First-principles data

BaBiSe₃ (space group C2/m)
functional: r2SCAN+rVV10 shifted to the HSE06 gap
calculated onset above band gap: 0.08 eV
onset of direct absorption at 10 per μm: 1.57 eV
direct absorption at 589 nm: 31 per μm
efficiency of an ideal solar cell 0.5 μm thick by direct absorption: 30.2 %

Li₂SrPbSb₂ (space group P-3m1)
functional: r2SCAN + spin-orbit coupling
valence spin splitting: 0.00 meV
valence spin splitting coefficient α: 0.00 eV Å
conduction spin splitting: 0.00 meV
conduction spin splitting coefficient α: 0.00 eV Å

LaAgCdAs₂ (space group P3m1)
functional: HSE
calculated least direct gap: 1.04 eV
calculated band gap with spin-orbit coupling: 0.97 eV

AgCuPO4 (space group P21/c)
functional: r2SCAN shifted to the HSE06 gap
refractive index at long wavelengths: 1.95
electronic permittivity: 3.79
refractive index at 589 nm: 2.05
birefringence at long wavelengths: 0.145
birefringence at 589 nm: 0.207
Abbe number: 7.7